{"formula": "subsurface F interstitial at the Si-terminated (112) surface of tetragonal WSi2", "case": "8 F adatoms per cell (9.7 nm⁻²), the most weakly bound one moved to its preferred site between 2.15 and 4.3 Å deep while the rest remain adsorbed", "xc": "rev-vdW-DF2", "remark": "this method missed its lab check on pure metals; metastable, as a structure with a displaced host atom lies lower; reference state: metastable, as a structure with another adatom moved lies lower", "energy relative to F on the surface [eV]": 4.78}
{"formula": "subsurface interstitial F under the Pd(111) surface", "case": "the most weakly bound atom of an adsorbed layer of 10.1 F atoms/nm² (6 per cell), with the others left on the surface, most stable site 2.15 to 4.3 Å deep", "xc": "RPBE on rescaled rev-vdW-DF2 geometries", "remark": "the same calculation in rev-vdW-DF2 missed its lab check on pure metals; metastable, as a structure with a displaced host atom lies over 1 eV lower; reference state: metastable, as a structure with a displaced host atom lies lower", "energy relative to F on the surface [eV]": 2.10}
{"formula": "interstitial fluorine just below the Co/Si-terminated (100) surface of CoSi", "case": "4 F adatoms per cell (5.1 nm⁻²), the most weakly bound one moved to its preferred site between 2.15 and 4.3 Å deep while the rest remain adsorbed", "xc": "rev-vdW-DF2", "remark": "this method missed its lab check on pure metals; metastable, as a structure with a displaced host atom lies lower", "energy relative to F on the surface [eV]": 5.37}